DFT results

When RuNi3Si4 [R3] is calculated with DFT (PBEsol), the mass density is 7.023 g/cm³, the mean distance to the closest neighbouring atom is 2.359 angstrom, the cell parameter a is 6.356 angstrom, the c is 7.898 angstrom and the average Ru-site bond length (7 nearest neighbors) is 2.442 angstrom.